Simulation summary

a-InGaZnO4 at a low density of 5.53 g/cm³, Ga atom (neighbours O at 1.86, 1.87, 1.90, 1.95 and 2.17 Å; nearest metal In at 3.04 Å; 2.59 Å from the defect) at interstitial H (charge +1; as a hydroxyl; nearest metals Ga at 2.4 Å, Ga at 2.6 Å, Zn at 2.6 Å, Zn at 2.9 Å and Ga at 3.0 Å)
functional: r²SCAN
remark: such values missed their lab check; a learned potential made the glass
⁷¹Ga quadrupole coupling constant (C_Q): 29.0 MHz
ηQ: 0.07